First-principles data

amorphous In2O3, O atom (bonded to 4 In; 2.82 Å from the defect) at an O vacancy holding one H (charge +1; as H on metal; the missing O was bonded to 4 In; nearest metals In at 2.0 Å, In at 2.3 Å, In at 2.4 Å, In at 2.8 Å and In at 4.0 Å)
functional: r²SCAN
remark: not checked against measurements; a learned potential made the glass; without the cell's charged background, about 0.2 eV higher per unit of positive charge; with the core hole its sign may differ
O 1s binding energy shift in the initial-state approximation, relative to the O mean in the pristine film: -0.12 eV
initial-state O 1s core-level shift (CLS) from the same atom's binding energy in the pristine structure: 0.14 eV

adsorbate-free Ru (0001) facet, O atom (bonded to C and Ru; O-C 1.27 Å, O-Ru 2.05 Å) of intact adsorbed Ru(acac)3, coverage 0.63 × 10¹⁴ cm⁻²
functional: PBEsol ΔSCF on r2SCAN+rVV10 geometries
remark: not checked against measurements; partly dissociated, with a bond stretched by over 18%; a charge-transfer final state, so the main line may lie higher
EB(O 1s) + Φ(adsorbate-free surface) − EB(O 1s of O bonded to 2 H in gas-phase H₂O): -3.25 eV

rutile TiO₂, Re replacing Ti, charge 0, spin 3/2, about D2h symmetry, nucleus: Ti with 6 O at 1.92 to 2.00 Å, 2.99 Å from the atom with the most spin, mean of 2 alike
functional: PBEsol on HSE06 geometries
remark: hardly checked against measurements for such a metal; the orbital term is left out, and may be large
⁴⁷Ti anisotropic hyperfine coupling b (A∥ = a + 2b): -0.01 MHz

HfO₂ in Pca2₁, no. 29, Zr replacing Hf, charge -1, spin 1/2, about C1 symmetry, nucleus: O with 3 Hf at 2.12 to 2.24 Å and 1 Zr at 2.22 Å, 2.22 Å from the atom with the most spin
functional: HSE
remark: the electron may be partly the host's own
a_iso(¹⁷O): -5.37 MHz
axial component of the ¹⁷O hyperfine tensor, (A∥ − A_iso)/2: -5.45 MHz
¹⁷O quadrupolar coupling constant CQ: 1.26 MHz
ηQ: 0.81
net spin within the atom's Voronoi cell: 0.069 electrons
integrated s spin density inside the atomic PAW sphere: 0.001 electrons